## F/Ir(100) adlayer system with atomic F, 1.19 nm² cell
rev-vdW-DF2 results
mean formation energy per adsorbate (15.9 per nm², against F2(g)): -2.26 eV
mean formation energy per adsorbate (18.5 per nm², against F2(g)): -2.00 eV
mean formation energy per adsorbate (21.0 per nm², against F2(g)): -1.70 eV

## an adlayer of atomic I on Al/Cu-terminated θ-CuAl2(101), 1.41 nm² cell
optB88-vdW//rev-vdW-DF2 results
remark: not checked against measurements
mean formation energy per adsorbate (0.7 per nm², against I2(g)): -1.76 eV
mean formation energy per adsorbate (2.1 per nm², against I2(g)): -1.78 eV
mean formation energy per adsorbate (3.6 per nm², against I2(g)): -1.77 eV
mean formation energy per adsorbate (4.3 per nm², against I2(g)): -1.77 eV
mean formation energy per adsorbate (5.0 per nm², against I2(g)): -1.68 eV
mean formation energy per adsorbate (6.4 per nm², against I2(g)): -1.60 eV